Calculated properties

| formula | space group | system | method | ionization energy [eV] |
|---|---|---|---|---|
| Ag2GaBS4 | I-4, No. 82 | (102) face, terminated by 2 S, with Ag2GaBS beneath, from the bulk band edges | hybrid DFT (HSE06) | 6.43 |